DFT results

RhPSe (space group P213, cubic) was studied in r²SCAN, where its ε_s equals 21.